We ran transition-state theory on rev-vdW-DF2//r2SCAN+rVV10 on tetrakis(dimethylamido)hafnium adsorbed on a full inhibitor layer of 3-hexyne (bound by hexyne → C6H9* + ½ H2; 3.4 per nm²), less one molecule per cell, on bare W(110) surface (1.48 nm² supercell, gas pressure 10 Pa) (remark: not checked against measurements; with estimated vibrations) and found that its log10 of the equilibrium fractional coverage by the intact molecule, ignoring reactions (250 °C) is -9.1.